{"formula": "(110) Al2 Si1 Te1 surface", "sg": "I4̄2d", "case": "slab thickness = 14.7 Å", "xc": "DFT (r2SCAN)", "electron affinity [eV]": 4.39}
{"formula": "Cs2KMoBr3Cl3", "sg": "Fmm2", "xc": "hybrid DFT (HSE06)", "average volume per atom [Å3/atom]": 35.2}
{"formula": "Ga1 Mg2 N4 Sb1", "sg": "Pmn2₁", "case": "Na-on-Mg substitution (Na_Mg), 1/8 substitution", "xc": "DFT-LDA", "net μ_spin per cell [μB]": 0.995, "largest atomic spin magnetic moment [μB]": 0.271}
{"formula": "In1 Ni3", "sg": "Pm3̄m", "case": "Mn-on-Ni substitution (Mn_Ni), 4.17% Mn-doped", "xc": "DFT (r2SCAN)", "a-axis lattice constant [Å]": 3.710, "average distance from the dopant site to its 12 nearest neighbors [Å]": 2.641, "per-atom volume change ΔV/V_0 [%]": 0.918}
{"formula": "InAl2P2Sb", "sg": "P3m1", "xc": "hybrid DFT (HSE06)", "remark": "doubtful", "calculated E_gap [eV]": 0.22}
{"formula": "Al1 C2 Hf4 Sb1", "sg": "P6̄m2", "case": "Cd-on-Sb substitution (Cd_Sb), 1/4 substitution", "xc": "SOGGA", "density of states within about 0.4 eV of the Fermi energy [states/eV per atom]": 0.322}
{"formula": "Ge3 S4 Se4 Si1", "sg": "P1", "xc": "N12", "electron effective mass [mₑ]": 1.18}
{"formula": "Ba2TiMoO6", "sg": "I4/mmm", "case": "neutral B interstitial, 30-atom cell, from the pure elements", "xc": "hybrid DFT (HSE06)", "remark": "doubtful: it includes the strain energy of another functional's geometry", "formation energy E_f [eV]": 6.09}
{"formula": "Al2 Ru1", "sg": "I4/mmm", "case": "Sb-on-Ru substitution (Sb_Ru), 1/9 substitution", "xc": "r²SCAN+rVV10", "remark": "doubtful: it includes the strain energy of another functional's geometry", "energy of substitution [eV]": 6.08}
{"formula": "scheelite-type HfGeO₄", "case": "Sr-on-Hf substitution (Sr_Hf), 1/4 substitution", "xc": "DFT (PBEsol)", "calculated largest energy gap near the Fermi level [eV]": 3.754, "calculated energy gap between occupied and unoccupied states [eV]": 0.000}
{"formula": "(0001) Al2 Co3 Ga2 surface", "sg": "R3̄m", "case": "slab thickness = 12.8 Å", "xc": "hybrid DFT (HSE06)", "density of states within about 0.2 eV of the Fermi energy [states/eV per atom]": 0.570}
{"formula": "(100) Ag1 Ba2 Sr1 surface", "sg": "Pnma", "case": "slab thickness = 8.5 Å", "xc": "r²SCAN+SOC", "E_vac − E_F [eV]": 2.21}
{"formula": "Pt3 S2 Se3 Te1", "sg": "Cm", "case": "two-dimensional crystal, N = 2 layers", "xc": "DFT (r2SCAN)", "remark": "doubtful", "IP [eV]": 4.98}
{"formula": "Ba3 Ge2 O9 Si1", "sg": "R3̄m", "xc": "SevenNet-0 (machine-learned potential)", "average volume per atom [Å3/atom]": 13.3}
{"formula": "Mg4 Sr3 Y1", "sg": "P4/mmm", "xc": "DFT (r2SCAN)", "density of states within about 0.4 eV of the Fermi energy [states/eV per atom]": 0.850}
{"formula": "Cr3 Ga2 Mn1", "sg": "Amm2", "xc": "MACE-MPA-0 (machine-learned potential)", "average volume per atom [Å3/atom]": 12.9}